According to PBE+D3(BJ), the neutral gallium vacancy (site 2 of 3) in trigonal InGa3Te4 in No. 156 (32 atoms/cell) has a theoretical widest DOS gap near the Fermi level EF of 0.304 eV and a theoretical highest occupied to lowest unoccupied eigenvalue gap of 0.000 eV.
At the r2SCAN meta-GGA level, a tungsten substitutional on niobium in rhombohedral potassium niobate (1 out of 7) shows a theoretical widest DOS gap near the Fermi level EF of 1.953 eV and a theoretical highest occupied to lowest unoccupied eigenvalue gap of 0.000 eV.